First-principles data

Q: What does PBEsol, Reuss's bound at 300 K give for B1 S3 Y1 (Pna2_1)?
A: The PBEsol Reuss bulk modulus K_R at 300 K is 58.3 GPa.

Q: What does PBEsol, Reuss's bound at 300 K give for In4 Li3 Pd4 (Pm)?
A: The PBEsol Reuss bulk modulus K_R at 300 K is 83 GPa.